amorphous Ga-Zn-O with Ga:Zn = 1:1, O atom (bonded to 2 Ga and 1 Zn at 1.80 to 1.94 Å), defect-free, melt-quenched sample 8 | HSE06 on r2SCAN geometries (remark: such values missed their lab check; a learned potential made the glass) | ¹⁷O NMR quadrupolar coupling parameter C_Q 5.42 MHz
amorphous Ga-Zn-O with Ga:Zn = 5:1, O atom (bonded to 2 Ga and 1 Zn at 1.86 to 1.95 Å), defect-free, melt-quenched sample 3 | r2SCAN meta-GGA (remark: such values missed their lab check; a learned potential made the glass) | ¹⁷O NMR quadrupolar coupling parameter C_Q 3.58 MHz | EFG asymmetry parameter η 0.43
amorphous In-Ga-O with In:Ga = 1:5, O atom (bonded to 3 Ga; 2.88 Å from the defect) (the higher in coupling of 2 such) at an O vacancy holding two H (charge 0; as two H on metals; the missing O was bonded to 3 Ga; nearest metals Ga at 1.9 Å, Ga at 1.9 Å, Ga at 2.1 Å, Ga at 3.1 Å and Ga at 3.6 Å) | r2SCAN meta-GGA (remark: such values missed their lab check; a learned potential made the glass) | ¹⁷O NMR quadrupolar coupling parameter C_Q 6.05 MHz | EFG asymmetry parameter η 0.27
amorphous Ga-Zn-O with Ga:Zn = 2:1, O atom (bonded to 3 Ga and 1 Zn; 3.51 Å from the defect) at interstitial H (charge +1; as a hydroxyl; nearest metals Ga at 2.4 Å, Zn at 2.5 Å, Ga at 2.6 Å, Ga at 3.0 Å and Ga at 3.1 Å) | r2SCAN meta-GGA (remark: such values missed their lab check; a learned potential made the glass) | ¹⁷O NMR quadrupolar coupling parameter C_Q 2.14 MHz | EFG asymmetry parameter η 0.51
a-InGaZnO (In:Ga:Zn = 3:2:1), O atom (bonded to 2 In, 1 Ga and 1 Zn; 3.34 Å from the defect) at an O vacancy (charge +2; the missing O was bonded to 2 In and 1 Ga; nearest metals Ga at 2.1 Å, In at 2.4 Å, In at 2.4 Å, In at 3.5 Å and Ga at 3.7 Å) | r2SCAN meta-GGA (remark: such values missed their lab check; a learned potential made the glass) | ¹⁷O NMR quadrupolar coupling parameter C_Q 3.44 MHz | EFG asymmetry parameter η 0.59
amorphous In-Ga oxide (In:Ga = 1:2), O atom (bonded to 1 In and 2 Ga; 3.14 Å from the defect) at an O vacancy holding one H (charge -1; as H on metal; the missing O was bonded to 1 In and 2 Ga; nearest metals Ga at 1.5 Å, In at 1.6 Å, Ga at 2.3 Å, Ga at 3.3 Å and In at 3.4 Å) | HSE06 on r2SCAN geometries (remark: such values missed their lab check; a learned potential made the glass; metals trap two of the electrons, and in HSE06 such forms are almost never as stable as charge +1) | ¹⁷O NMR quadrupolar coupling parameter C_Q 5.82 MHz
amorphous In-Ga-O with In:Ga = 2:1, O atom (bonded to 1 In and 2 Ga at 1.87 to 2.18 Å), defect-free, melt-quenched sample 6 | HSE06 on r2SCAN geometries (remark: such values missed their lab check; a learned potential made the glass) | ¹⁷O NMR quadrupolar coupling parameter C_Q 6.15 MHz
amorphous In-Zn-O with In:Zn = 1:2, O atom (neighbours Zn at 1.99 Å (which has 3 O), Zn at 2.01 Å (4 O), In at 2.14 Å (5 O), In at 2.19 Å (6 O); 3.48 Å from the defect) at an O vacancy (charge +2; the missing O was bonded to 2 In and 1 Zn; nearest metals In at 2.1 Å, Zn at 2.2 Å, In at 2.3 Å, Zn at 2.6 Å and Zn at 3.2 Å) | LAK on r2SCAN geometries (remark: such values missed their lab check; a learned potential made the glass) | ¹⁷O NMR quadrupolar coupling parameter C_Q -3.00 MHz | EFG asymmetry parameter η 0.80